formula; system; theory; remark; initial-state gallium 1s core-electron binding energy minus its mean value in the film without defects [eV]; Ga 1s BE shift (initial state only, same atom, defective minus pristine) [eV]
amorphous InGaZnO4 quenched at 270 K/ps; "Ga atom (bonded to 4 O; 3.86 Å from the defect) at interstitial H (charge +1; as a hydroxyl; nearest metals Zn at 2.3 Å, Zn at 2.4 Å, Ga at 2.5 Å, Ga at 2.8 Å and In at 3.2 Å)"; r2SCAN; "not checked against measurements; a learned potential made the glass; without the cell's charged background, about 0.2 eV higher per unit of positive charge; with the core hole its sign may differ"; 0.07; -0.14